Simulation summary

crystal  symmetry  system  theory  remark  result
Ta_Zr substitutional defect in amorphous Zr41Si11N48  -  mean over sites  r²SCAN  not checked against measurements; a learned potential made the glass; sites were chosen for an easy hop of the host's atom  Eb(solute–V_Zr), neighbouring pair, positive for attraction 0.02 eV
Ta2N (ditantalum nitride)  P-3m1, #164  free-standing (01-11) slab, 1.87 nm thick,, 24 atomic layers, both faces Ta-terminated and cut 0.18 Å above the next N layer, 300 K, current along [2-1-10]  r²SCAN  not checked against measurements  G_ball/W 14.8 G₀/nm; specific ballistic conductance Gb/A 0.614 ×10¹⁵ S/m²; ballistic conductance per area normalized to the bulk value 0.873; σ/σ_bulk (same constant τ) 0.592
BP (F-43m) with Ge on 3.12% of the P sites (1.3×10²¹ cm⁻³)  -  periodic array of neutral dopants, at the undoped r2SCAN lattice, no spin-orbit coupling  TASK on r²SCAN geometries  not checked against measurements  doping-induced valence band edge shift (aligned at the host cores) 0.201 eV; Bloch character retained by the valence band edge 93 %; Ge character of the VBM 5.3 %; doping-induced conduction band edge shift (aligned at the host cores) 0.082 eV; remaining spectral weight at the bottom of the conduction band 98 %; Ge character at the bottom of the conduction band 0.9 %
an O vacancy near the interface of amorphous SiO2 on β-Ga2O3(-201)  -  3.0 Å into the β-Ga2O3 from interface 2, at a site bonded to 4 Ga, Fermi level at the VBM of β-Ga2O3, against O2 molecules  r²SCAN  one site in one model; includes a wider rearrangement of the stack; not converged with the cell's size; not checked against measurements  formation energy (q = +2) 0.19 eV
amorphous Ga-Zn mixed oxide with a molar Ga-to-Zn ratio of 5:1  -  O atom (bonded to 2 Ga and 1 Zn; 3.59 Å from the defect) at interstitial H (charge +1; as a hydroxyl; nearest metals Ga at 2.3 Å, Ga at 2.5 Å, Zn at 2.6 Å, Ga at 2.6 Å and Zn at 3.1 Å)  r²SCAN  such values missed their lab check; a learned potential made the glass  electric quadrupole coupling constant C_Q of the O-17 nucleus 5.73 MHz; quadrupole asymmetry parameter η 0.28
reaction Ti(N(CH3)2)4* → Ti(CH3NCH2)(N(CH3)2)3* + H* on Si-terminated C54-TiSi2(111) precovered with 7.7 CH3 per nm²  -  1.82 nm² cell  RPBE//rev-vdW-DF2  the surface itself rearranges; the reactant is unbound in this method, so this means little  activation barrier relative to the adsorbed reactant 2.11 eV
slab model of the monoclinic Hf0.5Zr0.5O2 (001) surface (P21/c, free-standing, 6 cation layers)  -  Hf and Zr in alternate planes, 2×1 cell, bare, doped with 2 Nd for Hf and 1 O vacancy per 53 Å² cell, dopants in the second cation layer at the face with the lower vacuum level before doping  PBEsol on r²SCAN+rVV10 geometries  the same calculation in r2SCAN+rVV10 missed its lab check; the doped film is only metastable; includes a move of the O vacancy to the surface  ΔE_seg from the slab center, negative if favorable 0.066 eV per Nd
amorphous Ga-Zn mixed oxide with a molar Ga-to-Zn ratio of 2:1  -  O atom (neighbours Ga at 1.84 Å (which has 3 O), Zn at 1.86 Å (3 O), Zn at 1.93 Å (4 O); 2.34 Å from the defect) at an O vacancy (charge 0; the missing O was bonded to 2 Ga and 1 Zn; nearest metals Ga at 1.5 Å, Ga at 1.6 Å, Zn at 2.4 Å, Zn at 3.1 Å and Ga at 3.2 Å), 1 eV broadening, energy scale calibrated to ZnO's measured peak  r²SCAN with half a core hole  such values missed their lab check; a learned potential made the glass  X-ray absorption onset E_onset at the O K edge (0.25 Mb criterion) 531.69 eV; centroid energy of the O K-edge absorption spectrum between 528 and 548 eV 539.08 eV; X-ray absorption peak energy Ep (O K edge, 1st of 2 peaks) 536.8 eV; energy of the 2nd of 2 peaks in the O K-edge XANES 541.1 eV
clean Ir(111) surface  -  surface Ir atom (bonded to 9 Ir, and to Cl of the adsorbate; 0.1 Å above the adsorbate-free surface's top heavy atom; one of 4 alike) beside intact adsorbed WCl6, coverage 0.98 per nm²  r²SCAN ΔSCF on r²SCAN+rVV10 geometries  its lab check passed, but had no case like this; at best metastable, as a reacted form is lower  Ir 4f7/2 binding energy (referenced to the Fermi level, calibrated to one measured line) 60.61 eV; XPS chemical shift of Ir 4f7/2 from the substrate component -0.20 eV; Ir 4f7/2 XPS shift due to initial-state effects, measured from the substrate's own peak -0.26 eV; Ir 4f7/2 final-state shift vs. the substrate line 0.06 eV
glassy MgSiO3  -  reaction Si-O + HBr → Si-Br + H-O of one molecule with one Si-O bond, at one 1.62 Å bond picked as typical, with the attacked Si bonded to 4 O, and the leaving O to 1 Si and 2 Mg at angles of 100° and 141° to the bond  r²SCAN on r²SCAN+rVV10 geometries  the same calculation in r2SCAN+rVV10 missed its lab check on reaction energies; a learned potential made the glass; other bonds change too; the search is unsure in glasses with a metal; the molecule falls apart with no barrier; the attacked bond doesn't fully break; includes a lasting rearrangement of the glass  reaction energy relative to the gas-phase molecule and the pristine glass (negative = exothermic) 1.86 eV
GaN (gallium(III) nitride)  -  defect pair of nitrogen-site oxygen and hydrogen in an interstitial position, net spin 0 μB at charge +2 and 1 μB at charge +1, in a metastable form at charge +2  r²SCAN  one charge is never the lowest (negative U); the pair isn't bound at some charges; this method missed its lab check  trap level Et − Ev (2+/+) 2.24 eV; trap depth Ec − Et (2+/+) 0.12 eV
gas-phase dissociative ionization e⁻ + TeMePh → TeMe + Ph⁺ + 2 e⁻  -  -  r²SCAN-D4//ωB97X-D3(BJ)  not checked against measurements  reaction threshold energy from thermochemistry at 0 K 10.73 eV
HCl/Ge(100) at a coverage of 3.1 HCl per nm² (starting from the clean p(2×2) buckled-dimer surface)  -  recoil ejection of Cl from the surface, kick along the outward normal to the Cl atom, which has 1 Cl-Ge bond to the surface and is outermost, 1.28 nm² cell at 0 K  HSE06 on r²SCAN geometries  the same calculation in r2SCAN missed its lab check on differences between elements' cohesive energies  unrelaxed removal energy of neutral Cl (all atoms fixed) 3.63 eV
amorphous In-Ga-Zn oxide (In:Ga:Zn = 5:1:3)  -  O atom (bonded to 3 In and 1 Zn; to 2 In and 1 Zn without the defect; 2.77 Å from the defect) at an O vacancy holding one H (charge +1; as H on metal; the missing O was bonded to 2 In and 2 Zn; nearest metals In at 1.9 Å, Zn at 2.0 Å, Zn at 2.4 Å, In at 2.6 Å and Ga at 3.5 Å)  HSE06 on r²SCAN geometries  such values missed their lab check; a learned potential made the glass  electric quadrupole coupling constant C_Q of the O-17 nucleus 2.15 MHz
the gas-phase abstraction Cu(P(CH3)3)(acac) + Cl → Cu(P(CH2)(CH3)2)(acac) + HCl  -  acac: acetylacetonate  PBE0-D3(BJ)//ωB97X-D3(BJ)  the same calculation in ωB97M-V missed its lab check on activation energies; the saddle lies below the separated products  doublet TS enthalpy relative to isolated reactants (T = 298 K) -68.6 kJ mol⁻¹
clean Rh(111) surface  -  band of the wag of CH2 bonded to C and two Rh (one mode per cell) at the reacting site before the step Et* + H* → C2H6 (earlier: C2H6 dissociates at a bond to H), 1.0 nm² cell  r²SCAN+rVV10  -  band composition (share of the assigned motion) 68 %
reaction 7 AlH3(N(CH3)3)(g) + ZrCl4(g) → ZrAl3(s) + 4 AlH2Cl(g) + 7 N(CH3)3(g) + 13/2 H2(g)  -  -  RPBE//rev-vdW-DF2  this method missed its lab check, putting depositions too far uphill  ΔEel for the reaction 1.32 eV; reaction free energy at 200 °C with each gas at 1 bar -5.16 eV; reaction free energy at 300 °C with each gas at 1 bar -6.39 eV; reaction free energy at 400 °C with each gas at 1 bar -7.62 eV
HCOOH* → COOH* + H* on Ru(10-15) at a DMPD precoverage of 1.2 nm⁻²  -  1.69 nm² cell, dmpd: 2,4-dimethylpentadienyl  harmonic transition-state theory on rev-vdW-DF2  this method missed its lab check on clean surfaces' barriers; any barrier to entering the layer is left out  log10 of the reactive sticking probability at 300 °C, assuming no blocking by the layer 0.0
anatase TiO2 with 4 V for Ti and 1 Ti vacancy in 16 formula units  -  lowest arrangement found, stress-free, space group C2, the ideal anatase cell's axes a ≤ b, single domain at 0 K and fixed strain  DFT-LDA  the same calculation in r2SCAN+rVV10 missed its lab check; the cell is polar, so this may be a frozen ferroelectric's response  b-axis large-signal dielectric constant κ for a ±1 MV/cm field swing 66.2; induced polarisation along the b axis at 1 MV/cm, in the stiffer sense 5.52 μC cm⁻²; volumetric capacitive energy density at 1 MV cm⁻¹ along b, for the field sign giving the smaller induced polarization 2.51 J/cm³; change in polarization on applying 1 MV/cm along the softer of the ±b directions 6.02 μC cm⁻²; ESD at 1 MV/cm along b (softer bias polarity) 2.69 J/cm³
HfZrO4 (HZO)  Cmmm, #65  oxygen-site arsenic, on the 4g site with 1 Hf + 2 Zr neighbours at a mean 2.10 Å, in the growth that favours it most, with chemical potentials relative to the elements of 0 eV for As and -4.18 eV for O  r²SCAN with HSE06 band edges  an unsure finite-size correction; the host itself is unstable; the chemical potentials are unsure; not checked against measurements  formation energy at the VBM for charge state +7 -10.36 eV
amorphous Ga-Zn mixed oxide with a molar Ga-to-Zn ratio of 1:5  -  Zn atom (with a share of the trapped electrons; neighbours O at 1.94, 1.98 and 2.46 Å; nearest metal Ga at 2.42 Å; 1.51 Å from the defect) at an O vacancy with one H 2.8 Å away (charge -1; as H on metal; the missing O was bonded to 1 Ga and 2 Zn; the metals nearest to the vacant site are Zn at 1.5 Å, Ga at 1.6 Å, Zn at 1.9 Å, Zn at 3.2 Å and Zn at 3.5 Å)  r²SCAN  a learned potential made the glass; metals trap two of the electrons, and in HSE06 such forms are almost never as stable as charge +1  defect-induced increase in the s-electron population of the atom's sphere 0.08
Al3Hf  I4/mmm, #139  isolated [100] wire in vacuum, 1.49 nm in diameter,, D022 structure, 40 atoms per repeat, as Al30Hf10  r²SCAN  this method missed its lab check on elements' work functions; partly reconstructed from the ideal cut; magnetic here, unlike the bulk, perhaps spuriously  electron work function 3.90 eV
baddeleyite (zirconium oxide)  -  defect pair of zirconium-site aluminum and zirconium-site aluminum, charge -2  r²SCAN  -  partial charge q from Bader analysis of one O atom 2.9 Å away from the defect center, the lower in signed value of 2 types there -1.45 e; partial charge q from Bader analysis of one O atom 2.9 Å away from the defect center, the higher in signed value of 2 types there -1.37 e; Bader atomic charge at a single O site (distance to defect centre: 3.0 Å) -1.42 e; Bader atomic charge at a single O site (distance to defect centre: 3.4 Å) -1.30 e; q_Bader(O) at 3.8 Å from the defect centre (mean of 2 atoms, lower-valued of 2 distinct sets there) -1.44 e; partial charge q from Bader analysis of one O atom 3.8 Å away from the defect center, the higher in signed value of 2 types there -1.38 e
monoclinic hafnium dioxide  P21/c, #14  defect pair of oxygen-site fluorine and hafnium-site scandium, in its lowest form at each charge  HSE  not checked against measurements  P_min (q = 0), lowest principal value of the elastic dipole tensor Pij (P > 0 for expansion) -2.5 eV; second-largest principal component of the elastic dipole tensor for charge state 0 (positive if the defect expands the lattice) 0.2 eV; largest principal value of the elastic dipole tensor in charge state 0 (positive for lattice expansion) 2.0 eV
β-Si3N4(0001) with a NH2 coverage of 6.0 nm⁻² and a NH coverage of 6.0 nm⁻²  -  etch step (*N)2(*NH)Si(NH2) + HCl(g) → (*N)2(*NH)SiCl + NH3(g) (HCl replacing NH2), 1.50 nm² cell  r²SCAN+rVV10  not checked against measurements; a proton is already shared or passed in the adsorbed state  adsorption energy of the reactant in the initial state, negative when bound -1.07 eV
amorphous Ga-Zn mixed oxide with a molar Ga-to-Zn ratio of 1:1  -  O atom (neighbours Ga at 1.84 Å (which has 4 O), Ga at 1.96 Å (5 O), Zn at 2.02 Å (4 O); 1.92 Å from the defect) at an O vacancy (charge +2; the missing O was bonded to 2 Ga and 1 Zn; nearest metals Ga at 1.9 Å, Ga at 2.0 Å, Zn at 2.2 Å, Zn at 3.1 Å and Ga at 3.2 Å), 1 eV broadening, energy scale calibrated to ZnO's measured peak  r²SCAN with half a core hole  not checked against measurements; a learned potential made the glass  peak absorption cross section at the oxygen K edge (1st peak out of 3) 1.17 Mb; O K-edge absorption cross section at the 2nd of 3 peaks 1.06 Mb; oxygen K-edge X-ray absorption cross section at peak 3 of 3 0.52 Mb
amorphous In-Ga mixed oxide with a molar In-to-Ga ratio of 1:5  -  In atom (bonded to 6 O; 3.46 Å from the defect) at interstitial H (charge -1; as H on metal; nearest metals Ga at 1.5 Å, Ga at 2.2 Å, Ga at 2.6 Å, Ga at 3.2 Å and Ga at 3.3 Å)  r²SCAN  such values missed their lab check, which had only other elements; a learned potential made the glass; usually not the lowest form at this charge  indium-115 quadrupolar coupling C_Q 240 MHz; quadrupole asymmetry parameter η 0.14
hexagonal AlN (P63mc) with Sn substituting for 6.25% of the Al atoms (3.0×10²¹ cm⁻³)  -  periodic array of neutral dopants, at the undoped r2SCAN lattice, no spin-orbit coupling  HSE06 on r²SCAN geometries  not checked against measurements  calculated band gap Eg of the undoped host 5.584 eV; calculated minimum filled-to-empty band gap E_gap of the doped material across the Brillouin-zone sampling points 0.312 eV
Zn–acac bond cleavage (Zn(acac)* → Zn* + acac*) on the Pt(111) facet  -  acac: acetylacetonate  harmonic transition-state theory on RPBE//rev-vdW-DF2  -  log10 of the forward rate constant in s⁻¹ at 200 °C 1.1; log10 of the forward rate constant in s⁻¹ at 300 °C 3.1; log10 of the forward rate constant in s⁻¹ at 400 °C 4.5; base-10 logarithm of the per-site reverse rate constant in s⁻¹ at 300 °C and unit coverages 13.1
tetragonal rutile stannic oxide  -  tin-site osmium, net spin 2 μB at charge +2 and 3 μB at charge +1, in a metastable form at charge +2  HSE06 + one-dimensional multiphonon theory  other routes probably dominate; depends on where the coupling is taken; such values missed their lab check badly, and real capture can be far faster  electron capture cross section by direct multiphonon emission at 300 K for the defect in charge state +2 2e-21 cm²; electron capture cross section by direct multiphonon emission at 150 K for the defect in charge state +2 1.1e-21 cm²; electron capture cross section by direct multiphonon emission at 450 K for the defect in charge state +2 5.4e-21 cm²; Cn (300 K, direct multiphonon capture, defect charge q = +2 before capture) 4.9e-14 cm³/s; thermal activation energy of σn near 300 K, electron capture at q = +2 0.05 eV
rock salt AlN with Si on 8.33% of the cation sites and C on 8.33% of the anion sites  -  stress-free, one quasi-random Al44Si4C4N44 cell  DFT-LDA  not checked against measurements  lattice constant a 4.015 Å
NiSi2 (nickel disilicide)  Fm-3m, #225  cobalt diffusing by the vacancy mechanism, on Ni's site, paired with a vacancy of Ni  RPBE on r²SCAN geometries  not checked against measurements; an upper bound; activation energies built on it missed their lab check  migration energy for three-dimensional diffusion 3.45 eV; peak energy of the highest impurity–vacancy exchange step, measured from the most strongly bound impurity–vacancy pair 3.36 eV